[PBEsol on HSE06 geometries] monoclinic O₂Zr (No. 14), F–Cl complex (FO–ClO), charge +1, spin 1/2, on the O site with 3 Zr at a mean 2.09 Å and the O site with 3 Zr at a mean 2.09 Å, about C1 symmetry, nucleus: Zr with 7 O at 2.05 to 2.26 Å, 3.23 Å from the atom with the most spin (remark: hardly checked against measurements for such a metal; the orbital term is left out, and may be large; the isotropic part lacks core polarization): Zr-91 spin-dipolar hyperfine constant A_dip (A∥ = A_iso + 2A_dip) = -1.54 MHz